## BaLaNiBiO₆ (Cm), point defect Va_{Ba}[0], 40-site supercell, all Δμ = 0 relative to the elemental phases
r²SCAN results
defect formation enthalpy ΔHf: 7.53 eV

## HfPtAl (P-62c), point defect Va_{Pt}[0] (10-fold site), 36-site supercell, all Δμ = 0 relative to the elemental phases
HSE results
remark: doubtful: it includes the strain energy of another functional's geometry
defect formation enthalpy ΔHf: 4.56 eV

## BaCa₃Pd (Pm-3m), point defect Bᵢ[0], 40-site supercell, all Δμ = 0 relative to the elemental phases
HSE results
remark: doubtful: it includes the strain energy of another functional's geometry
defect formation enthalpy ΔHf: 1.77 eV

## Nb2Se3Te (P-6m2), neutral Te vacancy, 36-atom cell, from the pure elements
r²SCAN+SOC results
remark: doubtful: it includes the strain energy of another functional's geometry
defect formation enthalpy ΔHf: 0.70 eV

## Pb₃TeO₄I₂ (C2), point defect I_{Pb}[0] (site 2 of 3), 30-site supercell, all Δμ = 0 relative to the elemental phases
SevenNet-0 (machine-learned potential) results
defect formation enthalpy ΔHf: 2.42 eV

## L10 TaIr, point defect Va_{Ta}[0], Ta-rich environment, 32 atoms per supercell
r²SCAN results
defect formation enthalpy ΔHf: 2.46 eV

## RaCdSbF (P4/nmm), point defect Sb_{Cd}[0], 32-site supercell, all Δμ = 0 relative to the elemental phases
r²SCAN results
remark: doubtful
defect formation enthalpy ΔHf: 1.90 eV

## Ti₄SnC₂Se (P-6m2), point defect Se_{Ti}[0] (site 1 of 2), 32-site supercell, all Δμ = 0 relative to the elemental phases
vdW-DF2 results
remark: doubtful: it includes the strain energy of another functional's geometry
defect formation enthalpy ΔHf: 6.54 eV

## BaPtGa (P213), neutral Ba interstitial, 24-atom cell, from the pure elements
HSE results
remark: doubtful: it includes the strain energy of another functional's geometry
defect formation enthalpy ΔHf: 2.31 eV

## Zr₂PtNi₃Si₄ (P-4m2), point defect Si_{Pt}[0], 40-site supercell, all Δμ = 0 relative to the elemental phases
vdW-DF2 results
remark: doubtful: it includes the strain energy of another functional's geometry
defect formation enthalpy ΔHf: 1.81 eV

## CsTlZn₂Sb₂ (P-3m1), point defect Va_{Zn}[0], 24-site supercell, all Δμ = 0 relative to the elemental phases
r²SCAN results
defect formation enthalpy ΔHf: 1.49 eV

## Ga₄PAs₂Sb (P-4m2), point defect Va_{Ga}[0] (next to 2 As and 2 Sb), 32-site supercell, all Δμ = 0 relative to the elemental phases
SCAN results
remark: doubtful: it includes the strain energy of another functional's geometry
defect formation enthalpy ΔHf: 2.18 eV

## LaNiGa (P6₃/mmc), point defect Va_{Ga}[0], 24-site supercell, all Δμ = 0 relative to the elemental phases
WC results
remark: doubtful: it includes the strain energy of another functional's geometry
defect formation enthalpy ΔHf: 2.17 eV

## Co₂Cu₂Al₃ (Cm), point defect Co_{Al}[0] (next to 2 Al, 5 Co and 3 Cu), 35-site supercell, all Δμ = 0 relative to the elemental phases
r²SCAN results
defect formation enthalpy ΔHf: 0.46 eV

## InGa₅Sb₆ (P3m1), point defect Va_{Sb}[0] (site 1 of 6), 36-site supercell, all Δμ = 0 relative to the elemental phases
vdW-DF2 results
remark: doubtful
defect formation enthalpy ΔHf: 1.93 eV

## HgZn₅Se₃Te₃ (Cm), point defect Va_{Zn}[0] (site 4 of 5), 36-site supercell, all Δμ = 0 relative to the elemental phases
vdW-DF-cx results
remark: doubtful: it includes the strain energy of another functional's geometry
defect formation enthalpy ΔHf: 2.28 eV

## In₃Se₂S (C2/m), point defect S_{Se}[0] (site 2 of 2), 36-site supercell, all Δμ = 0 relative to the elemental phases
HSE06+D3(BJ) results
remark: doubtful: it includes the strain energy of another functional's geometry
defect formation enthalpy ΔHf: -0.14 eV

## Si7Ge2Sn5 (Cm), neutral Ge vacancy (next to 1 Si and 3 Sn), 42-atom cell, from the pure elements
DFT-LDA results
remark: doubtful: it includes the strain energy of another functional's geometry
defect formation enthalpy ΔHf: 1.52 eV

## Mg₂HfO₄ (Fd-3m), point defect Va_{Mg}[0], 28-site supercell, all Δμ = 0 relative to the elemental phases
PET-OMat-S (machine-learned potential) results
defect formation enthalpy ΔHf: 8.64 eV

## Y6P5As (C2/m), neutral P vacancy (site 1 of 3), 36-atom cell, from the pure elements
SCAN+rVV10 results
remark: doubtful: it includes the strain energy of another functional's geometry
defect formation enthalpy ΔHf: 3.64 eV

## Zr₄InC₂Se (P-6m2), point defect Va_{Zr}[0] (site 1 of 2), 32-site supercell, all Δμ = 0 relative to the elemental phases
r²SCAN results
defect formation enthalpy ΔHf: 4.54 eV

## In₃GaTeS₃ (Pm), point defect S_{Te}[0], 32-site supercell, all Δμ = 0 relative to the elemental phases
GGA-PBEsol results
defect formation enthalpy ΔHf: -0.73 eV

## Ca₃Pt₂Rh₂Ge₄ (Immm), point defect Va_{Ca}[0] (12-fold site), 33-site supercell, all Δμ = 0 relative to the elemental phases
HSE results
remark: doubtful: it includes the strain energy of another functional's geometry
defect formation enthalpy ΔHf: 3.50 eV

## BiSb2GaTe6 (Cm), neutral Te vacancy (site 5 of 6), 30-atom cell, from the pure elements
rVV10 results
defect formation enthalpy ΔHf: 1.21 eV